Computed values

[DFT (PBEsol)] fluorine-doped TiO2 anatase (4 F in place of oxygen and 1 vacant titanium site in 8 formula units), lowest-energy config. found, stress σ = 0, s.g. P2, ideal anatase axes a ≤ b (remark: the same calculation in r2SCAN+rVV10 missed its lab check): soft-mode frequency along the a axis = 68 cm^-1, soft-mode frequency along the b axis = 68 cm^-1, soft-mode frequency along the c axis = 336 cm^-1, soft-mode fraction of the ionic dielectric tensor component ε_ion,aa = 0.11, relative contribution of the soft mode to the lattice dielectric constant along b = 0.11, soft-mode share of the c-axis lattice permittivity = 0.22
[DFT-LDA] (111)-oriented SrTiO3/SrSnO3 perovskite superlattice, 2 and 2 cation planes in turn, stress-free, space group Pc, pseudocubic axes a ≤ b ≤ c (remark: the same calculation in r2SCAN+rVV10 missed its lab check; omits the quantum motion that keeps real SrTiO3 non-polar): soft-mode frequency along the a axis = 148 cm^-1, soft-mode frequency along the b axis = 194 cm^-1, soft-mode frequency along the c axis = 194 cm^-1, soft-mode fraction of the ionic dielectric tensor component ε_ion,aa = 0.11, relative contribution of the soft mode to the lattice dielectric constant along b = 0.16, soft-mode share of the c-axis lattice permittivity = 0.16
[r2SCAN+rVV10] anatase-phase TiO2, (001) film clamped to the lattice of LaNiO3, space group I41/amd, the ideal anatase cell's axes a ≤ b (remark: this method missed its lab check; r2SCAN+rVV10 missed a lab check of how strain shifts anatase's soft mode): soft-mode frequency along the a axis = 219 cm^-1, soft-mode frequency along the b axis = 219 cm^-1, soft-mode frequency along the c axis = 346 cm^-1, soft-mode fraction of the ionic dielectric tensor component ε_ion,aa = 0.89, relative contribution of the soft mode to the lattice dielectric constant along b = 0.89, soft-mode share of the c-axis lattice permittivity = 1
[DFT (PBEsol)] Ge-doped anatase TiO2 (1 Ge replacing Ti per 16 f.u.), P-4m2, cell relaxed at zero pressure, axes as in ideal anatase with a ≤ b (remark: the same calculation in r2SCAN+rVV10 missed its lab check): soft-mode frequency along the a axis = 228 cm^-1, soft-mode frequency along the b axis = 228 cm^-1, soft-mode frequency along the c axis = 325 cm^-1, soft-mode fraction of the ionic dielectric tensor component ε_ion,aa = 0.13, relative contribution of the soft mode to the lattice dielectric constant along b = 0.13, soft-mode share of the c-axis lattice permittivity = 0.23
[DFT-LDA] rutile (101) TiO2/SiO2 SL, 2/1 cation-layer sequence, stress-free, sp. gr. P21/c, ideal rutile axis convention (remark: the same calculation in r2SCAN+rVV10 missed its lab check; undoped rutile TiO2 comes out much too soft): soft-mode frequency along the a axis = 181 cm^-1, soft-mode frequency along the b axis = 210 cm^-1, soft-mode frequency along the c axis = 242 cm^-1, soft-mode fraction of the ionic dielectric tensor component ε_ion,aa = 0.26, relative contribution of the soft mode to the lattice dielectric constant along b = 0.62, soft-mode share of the c-axis lattice permittivity = 0.43
[DFT-LDA] anatase TiO2 with 2 Sc for Ti and 1 O vacancy in 16 formula units, lowest arrangement found, stress-free, space group Pm, the ideal anatase cell's axes a ≤ b (remark: the same calculation in r2SCAN+rVV10 missed its lab check): soft-mode frequency along the a axis = 260 cm^-1, soft-mode frequency along the b axis = 178 cm^-1, soft-mode frequency along the c axis = 326 cm^-1, soft-mode fraction of the ionic dielectric tensor component ε_ion,aa = 0.19, relative contribution of the soft mode to the lattice dielectric constant along b = 0.22, soft-mode share of the c-axis lattice permittivity = 0.24
[DFT-LDA] perovskite-type PbTiO3, unstressed P4mm structure, pseudo-cubic axes ordered a ≤ b ≤ c (remark: the same calculation in r2SCAN+rVV10 missed its lab check; functionals give different forms of the perovskite cell; the cell is polar, so this may be a frozen ferroelectric's response): soft-mode frequency along the a axis = 79 cm^-1, soft-mode frequency along the b axis = 79 cm^-1, soft-mode frequency along the c axis = 142 cm^-1, soft-mode fraction of the ionic dielectric tensor component ε_ion,aa = 0.73, relative contribution of the soft mode to the lattice dielectric constant along b = 0.73, soft-mode share of the c-axis lattice permittivity = 0.60
[r2SCAN+rVV10] rutile TiO2 supercell (8 formula units) containing 2 interstitial H plus 2 La substituting for Ti, most stable configuration found, fully relaxed, P-1 symmetry, ideal rutile axes, a ≤ b (remark: this method missed its lab check; the rutile cell is probably only metastable; the rutile cell is partly reconstructed; functionals disagree on whether it's polar; undoped rutile TiO2 comes out much too soft): soft-mode frequency along the a axis = 135 cm^-1, soft-mode frequency along the b axis = 57 cm^-1, soft-mode frequency along the c axis = 57 cm^-1, soft-mode fraction of the ionic dielectric tensor component ε_ion,aa = 0.36, relative contribution of the soft mode to the lattice dielectric constant along b = 0.15, soft-mode share of the c-axis lattice permittivity = 0.32